Calculated properties

EuPtSn (space group Pnma) by r2SCAN → rigidity modulus 32.3 GPa, modulus of elasticity 86.3 GPa, Poisson's ratio ν 0.34, ρ<sub>calc</sub> 11 g/cm³, modulus of hydrostatic compression 87.3 GPa, universal anisotropy factor A<sub>U</sub> 0.31